{"compound": "H interstitial in amorphous In-W-Zn-O (In:W:Zn = 3:1:2)", "system": "charge -1, as a hydroxyl whose O is bonded to In at 2.20 Å, In at 2.22 Å, In at 2.36 Å, with the next O 1.84 Å from H", "method": "r2SCAN meta-GGA", "remark": "a learned potential made the glass; this method's wavenumbers just missed their lab check", "harmonic O-H stretch wavenumber [cm-1]": 3464, "O-H bond length [Å]": 0.978, "Bader charge of H [e]": 0.60}
{"compound": "H interstitial in amorphous Al-Sn-Zn-O (Al:Sn:Zn = 1:2:4)", "system": "charge +1, as a hydroxyl whose O is bonded to Zn at 2.02 Å, Sn at 2.17 Å, Sn at 2.28 Å, with the next O 1.61 Å from H", "method": "r2SCAN meta-GGA", "remark": "a learned potential made the glass; this method's wavenumbers just missed their lab check", "harmonic O-H stretch wavenumber [cm-1]": 2832, "O-H bond length [Å]": 1.012, "Bader charge of H [e]": 0.63}
{"compound": "H interstitial in amorphous In-Ga-Sn-O (In:Ga:Sn = 1:1:1)", "system": "charge -1, as a hydroxyl whose O is bonded to Sn at 2.20 Å, In at 2.41 Å, In at 2.56 Å, with the next O 1.73 Å from H", "method": "r2SCAN meta-GGA", "remark": "a learned potential made the glass; this method's wavenumbers just missed their lab check", "harmonic O-H stretch wavenumber [cm-1]": 3296, "O-H bond length [Å]": 0.985, "Bader charge of H [e]": 0.59}
{"compound": "interstitial H in amorphous In-Hf oxide (In:Hf = 5:1)", "system": "charge +1, as a hydroxyl whose O is bonded to In at 2.23 Å, In at 2.24 Å, In at 2.37 Å, with the next O 2.63 Å from H", "method": "r2SCAN meta-GGA", "remark": "a learned potential made the glass; this method's wavenumbers just missed their lab check", "harmonic O-H stretch wavenumber [cm-1]": 3737, "O-H bond length [Å]": 0.966, "Bader charge of H [e]": 0.55}